Calculated properties

Formula	System	Method	Remark	Stable charge across the gap of amorphous In3GaZn2O8 [e]
H_i point defect near the interface of a-Al2O3 on a-In3GaZn2O8	within amorphous Al2O3, 0.2 Å off interface 2, attached to 1 O in charge state q = +1, to 1 Ga in charge state q = -1	DFT-r2SCAN	one site in one model; shallow levels aren't counted; its depth differs with its charge	1